- ZnV2O4 [I41/a]: r2SCAN+U mean phonon frequency (Zn) 188 cm-1, mean phonon frequency (V) 294 cm-1, mean phonon frequency (O) 467 cm-1
- HfSnS3 [Pnma]: r2SCAN+rVV10 mean phonon frequency (Hf) 109 cm-1, mean phonon frequency (Sn) 90 cm-1, mean phonon frequency (S) 248 cm-1
- Cu2SnSe2S [Cmc21]: DFT (r2SCAN) mean phonon frequency (Cu) 117 cm-1, mean phonon frequency (Sn) 131 cm-1, mean phonon frequency (Se) 153 cm-1, mean phonon frequency (S) 244 cm-1
- BeP2 [P41212, no. 92]: DFT (r2SCAN) mean phonon frequency (Be) 523 cm-1, mean phonon frequency (P) 327 cm-1
- TbRhO3 [Pnma]: DFT (r2SCAN) mean phonon frequency (Tb) 135 cm-1, mean phonon frequency (Rh) 245 cm-1, mean phonon frequency (O) 448 cm-1
- CuGa2AsSe2 [I-4m2, no. 119]: DFT (r2SCAN) mean phonon frequency (Cu) 121 cm-1, mean phonon frequency (Ga) 173 cm-1, mean phonon frequency (As) 190 cm-1, mean phonon frequency (Se) 161 cm-1
- YCuTe2 [P3m1]: r2SCAN+rVV10 mean phonon frequency (Y) 131 cm-1, mean phonon frequency (Cu) 119 cm-1, mean phonon frequency (Te) 111 cm-1
- LiZn(CO3)(OH) [Pmn21, no. 31]: DFT (r2SCAN) mean phonon frequency (Li) 409 cm-1, mean phonon frequency (Zn) 177 cm-1, mean phonon frequency (H) 1716 cm-1, mean phonon frequency (C) 1012 cm-1, mean phonon frequency (O) 496 cm-1
- BaCu9Si4 [I4/mcm, no. 140]: DFT (r2SCAN) mean phonon frequency (Ba) 119 cm-1, mean phonon frequency (Cu) 163 cm-1, mean phonon frequency (Si) 268 cm-1
- Ba2CaP2 [P21/c]: r2SCAN+rVV10 mean phonon frequency (Ba) 75 cm-1, mean phonon frequency (Ca) 196 cm-1, mean phonon frequency (P) 194 cm-1
- AgCuSbO4 [Imma]: DFT (r2SCAN) mean phonon frequency 328 cm-1, Debye temperature of the mean phonon frequency 629 K, widest phonon gap 0 cm-1, zero point energy 61.0 meV/atom, isochoric specific heat at 298 K 0.385 J/(g K)
- conichalcite (CaCu(AsO4)(OH)): DFT (r2SCAN) mean phonon frequency (Ca) 199 cm-1, mean phonon frequency (Cu) 204 cm-1, mean phonon frequency (H) 1692 cm-1, mean phonon frequency (As) 325 cm-1, mean phonon frequency (O) 450 cm-1
- DyZn2 [Imma, no. 74]: DFT (r2SCAN) mean phonon frequency (Dy) 88 cm-1, mean phonon frequency (Zn) 139 cm-1
- BaCuScS3 [Cmcm, no. 63]: DFT (r2SCAN) mean phonon frequency (Ba) 86 cm-1, mean phonon frequency (Cu) 127 cm-1, mean phonon frequency (Sc) 194 cm-1, mean phonon frequency (S) 236 cm-1
- ZrFe4Si2 [Pnnm, no. 58]: DFT (r2SCAN) mean phonon frequency (Zr) 146 cm-1, mean phonon frequency (Fe) 224 cm-1, mean phonon frequency (Si) 325 cm-1
- K2SrP2O6 [C2/m]: DFT (r2SCAN) mean phonon frequency (K) 118 cm-1, mean phonon frequency (Sr) 149 cm-1, mean phonon frequency (P) 601 cm-1, mean phonon frequency (O) 449 cm-1
- cubic perovskite RbCoF3: r2SCAN+U mean phonon frequency (Rb) 103 cm-1, mean phonon frequency (Co) 218 cm-1, mean phonon frequency (F) 254 cm-1
- Na2ZnCl4 [Pnma]: DFT (r2SCAN) mean phonon frequency (Na) 148 cm-1, mean phonon frequency (Zn) 151 cm-1, mean phonon frequency (Cl) 156 cm-1
- EuZn2Ge2 [P4/nmm]: DFT (r2SCAN) mean phonon frequency (Eu) 80 cm-1, mean phonon frequency (Zn) 136 cm-1, mean phonon frequency (Ge) 147 cm-1
- Ba2MnO3F [P4/nmm, no. 129]: r2SCAN+U mean phonon frequency (Ba) 110 cm-1, mean phonon frequency (Mn) 262 cm-1, mean phonon frequency (O) 322 cm-1, mean phonon frequency (F) 174 cm-1
- ZrVO4 [C2/m, no. 12]: r2SCAN+U mean phonon frequency (Zr) 232 cm-1, mean phonon frequency (V) 324 cm-1, mean phonon frequency (O) 432 cm-1
- Cs2Mn(SO4)2·6H2O [P21/c, no. 14]: r2SCAN+U mean phonon frequency (Cs) 57 cm-1, mean phonon frequency (Mn) 175 cm-1, mean phonon frequency (H) 1700 cm-1, mean phonon frequency (S) 670 cm-1, mean phonon frequency (O) 441 cm-1
- Ba3ZrNb2O9 [P-3m1, no. 164]: DFT (r2SCAN) mean phonon frequency (Ba) 102 cm-1, mean phonon frequency (Zr) 229 cm-1, mean phonon frequency (Nb) 241 cm-1, mean phonon frequency (O) 379 cm-1
- Ba4Ru3O10 [Cmce]: DFT (r2SCAN) mean phonon frequency (Ba) 98 cm-1, mean phonon frequency (Ru) 254 cm-1, mean phonon frequency (O) 379 cm-1
- SrSnSi3O9 [P-6c2, no. 188]: DFT (r2SCAN) mean phonon frequency (Sr) 106 cm-1, mean phonon frequency (Sn) 217 cm-1, mean phonon frequency (Si) 601 cm-1, mean phonon frequency (O) 513 cm-1
- Y2Se2S [Immm, no. 71]: r2SCAN+rVV10 mean phonon frequency (Y) 146 cm-1, mean phonon frequency (Se) 142 cm-1, mean phonon frequency (S) 205 cm-1
- Nb14S5 [Pnma]: DFT (r2SCAN) mean phonon frequency (Nb) 176 cm-1, mean phonon frequency (S) 312 cm-1
- SrCaZnSbAs [Cmc21]: r2SCAN+rVV10 mean phonon frequency (Sr) 102 cm-1, mean phonon frequency (Ca) 186 cm-1, mean phonon frequency (Zn) 128 cm-1, mean phonon frequency (Sb) 110 cm-1, mean phonon frequency (As) 143 cm-1
- TlMnF3 [Pm-3m]: r2SCAN+U mean phonon frequency (Tl) 46 cm-1, mean phonon frequency (Mn) 204 cm-1, mean phonon frequency (F) 212 cm-1
- Ruddlesden–Popper Nd2Ti2O5S2: DFT (r2SCAN) mean phonon frequency (Nd) 138 cm-1, mean phonon frequency (Ti) 296 cm-1, mean phonon frequency (O) 394 cm-1, mean phonon frequency (S) 252 cm-1
- Ta2RuPtSn2 [I-42d, no. 122]: DFT (r2SCAN) mean phonon frequency (Ta) 138 cm-1, mean phonon frequency (Ru) 207 cm-1, mean phonon frequency (Pt) 134 cm-1, mean phonon frequency (Sn) 160 cm-1
- MgGa2SnN4 [I-42m, no. 121]: DFT (r2SCAN) mean phonon frequency (Mg) 352 cm-1, mean phonon frequency (Ga) 229 cm-1, mean phonon frequency (Sn) 194 cm-1, mean phonon frequency (N) 559 cm-1